Computed values

PBEsol+DMFT run on C15 LaRh2 finished: largest long-lived d-shell local moment in the paramagnetic state = 0.060 Bohr magnetons, maximum short-time (τ = 0) d-shell moment = 1.251 Bohr magnetons
PBEsol+DMFT run on Hf1 Nb1 Ta1 in P4/nmm, No. 129 finished: largest long-lived d-shell local moment in the paramagnetic state = 0.097 Bohr magnetons, maximum short-time (τ = 0) d-shell moment = 1.734 Bohr magnetons, ratio of the quasiparticle effective mass to the band mass = 1.034
PBEsol+DMFT run on Cu2 O8 Ti3 in C2/m, No. 12, Sb substituting for Ti (site 1 of 2), 1 out of 6 (remark: not the ground state; doubtful: the run may have ended in a false, metastable or unconverged electronic or spin state) finished: largest long-lived d-shell local moment in the paramagnetic state = 0.945 Bohr magnetons, maximum short-time (τ = 0) d-shell moment = 0.989 Bohr magnetons
PBEsol+DMFT run on Ag1 Cu1 Fe1 O4 in Imma, No. 74, neutral Cu-site vacancy, 28-atom supercell finished: largest long-lived d-shell local moment in the paramagnetic state = 2.944 Bohr magnetons, maximum short-time (τ = 0) d-shell moment = 3.190 Bohr magnetons